DFT results

Calculations on the etch step (*O)2SiF2 + COF2(g) → (*O)SiF3 + *OCOF (COF2 breaking the Si-O back bond; once the site has reacted with 1 HF) on (101) face of low cristobalite (SiO₂) bearing 4.9 F atoms per nm² (1.63 nm² surface cell) with r2SCAN+rVV10 yield a change in the slab's outward dipole per simulation cell from the unreacted surface to the products before desorption of -0.04 e Å. With r2SCAN+rVV10, we obtain for the etch step (*Si)2(*SiH)SiF + HF(g) → (*Si)(*SiH)SiF2 + *SiH (HF breaking the Si-Si back bond; doped with As; As in place of a subsurface Si, two bonds from the site) on silicon (100) surface in the 2×1 reconstruction with one hydrogen atom at each end of every dimer (1.18 nm² surface cell) (remark: a state is metallic, and so sensitive to the k-mesh) a difference in outward supercell dipole between the transition state and the starting surface (TS minus surface) of -0.09 e Å, a Hirshfeld charge on the reacting F atom at the transition state of -0.17 e and a Hirshfeld charge on the reacting H atom at the transition state of 0.02 e. With r2SCAN+rVV10, we obtain for the etch step (*Ge)2(*GeH)GeF + H2O(g) → (*Ge)(*GeH)GeF(OH) + *GeH (H2O breaking the Ge-Ge back bond) on germanium (100) surface in the 2×1 reconstruction with one hydrogen atom at each end of every dimer (1.28 nm² surface cell) a difference in outward supercell dipole between the transition state and the starting surface (TS minus surface) of 0.24 e Å, a Hirshfeld charge on the reacting O atom at the transition state of -0.20 e, a Hirshfeld charge on the reacting H atom at the transition state of 0.03 e and a change in the slab's outward dipole per simulation cell from the unreacted surface to the products before desorption of 0.11 e Å.